orthorhombic Fr2Na6Te3Se (Fmm2) was studied in PBEsol, where its polycrystalline transverse sound velocity equals 1.245 km s⁻¹ and its ΘD (elastic) equals 124.5 K.
LiCd2InTe2Se2 (Fmm2) was studied in optB88-vdW, where its polycrystalline transverse sound velocity equals 1.594 km s⁻¹ and its ΘD (elastic) equals 168.4 K.
Within PBEsol, monoclinic Cs3Rb3Au2Br4 (C2/m) is found to have a polycrystalline transverse sound velocity of 1.141 km s⁻¹ and a ΘD (elastic) of 108.1 K.
monoclinic Sn5SiC6 (Cm) was studied in PET-OMat-S (machine-learned potential), where its polycrystalline transverse sound velocity equals 3.302 km s⁻¹ and its ΘD (elastic) equals 436.2 K.
tetragonal W5Fe (P4/mmm) was studied in PBEsol, where its polycrystalline transverse sound velocity equals 2.675 km s⁻¹ and its ΘD (elastic) equals 361.8 K.
orthorhombic InGaB2P4 (Amm2) was studied in PBEsol, where its polycrystalline transverse sound velocity equals 3.977 km s⁻¹ and its ΘD (elastic) equals 515.6 K.
monoclinic MgAg2SiSe2S2 (Pc) was studied in PET-OMAD-S (machine-learned potential), where its polycrystalline transverse sound velocity equals 1.850 km s⁻¹ and its ΘD (elastic) equals 219.5 K.
Within PBEsol, triclinic K2Ca2IBr5 (P1) is found to have a polycrystalline transverse sound velocity of 1.290 km s⁻¹ and a ΘD (elastic) of 130.2 K.
Within PET-OMat-S (machine-learned potential), tetragonal MgZnCuInS4 (I-4) is found to have a polycrystalline transverse sound velocity of 2.600 km s⁻¹ and a ΘD (elastic) of 311.2 K.
Within PET-OMat-S (machine-learned potential), V6SnGe (Pm-3) is found to have a polycrystalline transverse sound velocity of 2.284 km s⁻¹ and a ΘD (elastic) of 315.6 K.
cubic Cd3PbSe4 (Pm-3m) was studied in HSE06, where its polycrystalline transverse sound velocity equals 2.003 km s⁻¹ and its ΘD (elastic) equals 228.9 K.
Al4SeS5 (P1) was studied in PBE0, where its polycrystalline transverse sound velocity equals 3.071 km s⁻¹ and its ΘD (elastic) equals 356.4 K.
orthorhombic Sc4GaN5 (Immm) was studied in PBEsol, where its polycrystalline transverse sound velocity equals 5.418 km s⁻¹ and its ΘD (elastic) equals 806.8 K.
Within PBEsol, BeHgCdTe3 (Imm2) is found to have a polycrystalline transverse sound velocity of 1.678 km s⁻¹ and a ΘD (elastic) of 180.6 K.
Within PBEsol, Ca2CdSO6 (R-3) is found to have a polycrystalline transverse sound velocity of 2.846 km s⁻¹ and a ΘD (elastic) of 428.8 K.
Within PBEsol+U, orthorhombic Ba2HfOS3 (Immm) is found to have a polycrystalline transverse sound velocity of 2.585 km s⁻¹ and a ΘD (elastic) of 299.7 K.
Within PBEsol, tetragonal Fe3CoNi2 (P4/mmm) is found to have a polycrystalline transverse sound velocity of 3.144 km s⁻¹ and a ΘD (elastic) of 473.4 K.
Ag2AuTlTiS4 (P-42m) was studied in PBEsol, where its polycrystalline transverse sound velocity equals 1.139 km s⁻¹ and its ΘD (elastic) equals 132.9 K.
Within HSE06, monoclinic Sc2AlGaN4 (C2/m) is found to have a polycrystalline transverse sound velocity of 5.302 km s⁻¹ and a ΘD (elastic) of 812.7 K.
Within PBEsol, triclinic MgAgGaSe2S (P1) is found to have a polycrystalline transverse sound velocity of 1.886 km s⁻¹ and a ΘD (elastic) of 220.1 K.
PbMgSSe (C2/m) was studied in PBEsol, where its polycrystalline transverse sound velocity equals 2.230 km s⁻¹ and its ΘD (elastic) equals 260.8 K.
FeBi2 (I4/mcm) was studied in PBEsol, where its polycrystalline transverse sound velocity equals 1.496 km s⁻¹ and its ΘD (elastic) equals 178.2 K.
Within HSE06, monoclinic Na3TaSeS3 (Cm) is found to have a polycrystalline transverse sound velocity of 1.484 km s⁻¹ and a ΘD (elastic) of 161.3 K.
Within PBEsol, triclinic Ga4Se2Te3S (P1) is found to have a polycrystalline transverse sound velocity of 1.889 km s⁻¹ and a ΘD (elastic) of 207.1 K.